crystal; space group; case; functional; remark; ΔE_sub [eV]
RhPtSi; F-43m; Zn substituting for Pt, 1 in 8; LDA; -; 1.01
FeSi2; P4/mmm; substitutional Sb impurity at the Si site, site fraction 1/36; r²SCAN+rVV10+SOC; -; 2.45
YCu4Ga; Cmmm; substitutional Zn impurity at the Ga site, site fraction 1/6; PET-OMat-S (machine-learned potential); -; 0.36
Nb4NiInC2; P-6m2; substitutional Co impurity at the Ni site, site fraction 1/4; PBEsol; -; 0.23
BiSbAs2; Pm; substitutional Ge impurity at the As site (next to 2 Bi and 4 Sb), site fraction 1/16; PBEsol; -; 0.36
Ta2W3C5; Cm; substitutional Mo impurity at the W site (site 2 of 2), site fraction 1/9; r²SCAN+SOC; -; -0.04
BaPd2Cu3; P6/mmm; substitutional Ag impurity at the Pd site, site fraction 1/12; MACE-MPA-0 (machine-learned potential); -; 0.62
Ba3Pt4Sn4; I-42m; substitutional Ca impurity at the Ba site, site fraction 1/9; HSE06; doubtful: it includes the strain energy of another functional's geometry; 0.10
A15 Nb3Al; -; substitutional Pb impurity at the Nb site, site fraction 1/24; AM05; doubtful: it includes the strain energy of another functional's geometry; 0.68
V2Al3; P4/m; substitutional Cd impurity at the Al site (next to 6 Al and 6 V), site fraction 1/18; r2SCAN; -; 1.22
SrV2P4O14; P-1; N substituting for P (site 1 of 2), 1 in 8; r2SCAN; doubtful: it includes the strain energy of another functional's geometry; 9.26
Pt2B; P63/mmc; substitutional Ga impurity at the Pt site, site fraction 1/16; HSE06; -; -0.71
wurtzite-derived BeSiN2; -; substitutional Pd impurity at the Be site, site fraction 1/8; r²SCAN+D3(BJ)-ATM; -; 6.93
Pd2Te3; R-3c; substitutional S impurity at the Te site, site fraction 1/18; MS-PBEl; doubtful: it includes the strain energy of another functional's geometry; 0.71
LaZnSn; P63/mmc; substitutional Hf impurity at the La site (site 1 of 2), site fraction 1/12; PBEsol; -; 2.24
Ca4PdO6; R-3c; substitutional N impurity at the O site, site fraction 1/24; r2SCAN; -; 4.66